Computed values

## V5La4Pb6Sr2S22 (space group P-1)
r²SCAN+rVV10 results
volume per atom: 22.8 Å3/atom

## CuNi2Y2LaSi5S (space group Pmmn)
DFT-r2SCAN results
volume per atom: 17.1 Å3/atom

## samarium pyrogermanate (Sm2Ge2O7) (space group Pnma)
DFT-r2SCAN results
volume per atom: 14.3 Å3/atom

## OsMg2Br6 (space group R-3)
r²SCAN+rVV10 results
volume per atom: 25.3 Å3/atom